Compound; Space group; Method; Remark; Result
O8 Ta1 Te2 Y1; Cmce; DFT-r2SCAN; -; "first-neighbor distance r(Ta–O) 1.85 Å; first-neighbor distance r(Te–O) 1.86 Å; first-neighbor distance r(Y–O) 2.32 Å"
Cr1 Sb2 Sc6; P-62m; DFT-r2SCAN; -; "modulus of rigidity (G) 47.1 GPa; E-modulus 115 GPa; Poisson's ratio ν 0.22; density ρ 4.54 g/cc; bulk modulus 68.8 GPa; universal anisotropy 0.11"
Pd9 Sb1 Zr2; P4/mmm; DFT-r2SCAN; metallic, and in good metals electrons carry most of the heat; "K/G 2.41; longitudinal wave velocity 5.00 km/s; sound velocity vT (shear mode) 2.58 km/s; average elastic wave velocity vm 2.89 km/s; T_Debye 341 K; lower limit of lattice thermal conductivity 0.89 W/(m·K)"
Co1 O24 P6 Sn2 Ti3; P1; r²SCAN+U; -; "density-of-states mass of conduction electrons 27 m₀; effective density of states for electrons at T = 300 K 3.5e+21 cm⁻³; ΔE to next CB (same spin) 0.00 eV; ΔE from CBM to opposite-spin CBM 0.00 eV; valence-band density-of-states effective mass 13 m₀; valence band effective density of states Nv at 300 K 1.2e+21 cm⁻³"
Au5 Mn2 Pd1; Pbam; DFT-r2SCAN; -; calculated band gap with SOC 0.00 eV
Hg1 I6 Np2; P-31m; r²SCAN+rVV10; -; magnetization M 0.00 μ_B/atom
CaPd2P2; P4/nmm; DFT-r2SCAN; -; "450 nm reflectance 32 %; 550 nm reflectance 56 %; 633 nm reflectance 66 %; 650 nm reflectance 68 %"
Y3Fe7Cu2; R-3m; DFT-r2SCAN; -; "average Bader volume per Y atom 15.1 Å^3; average Bader volume per Fe atom 16.1 Å^3; average Bader volume per Cu atom 15.6 Å^3"